We ran r2SCAN with semicore states on a Ga atom (bonded to 4 O at 1.82 to 1.86 Å) in low-density non-crystalline InGaZnO4 (mass density 5.24 g/cm³) (no defects, quench #3) (remark: such values missed their lab check; a learned potential made the glass) and found that its ⁷¹Ga C_Q is -17.3 MHz.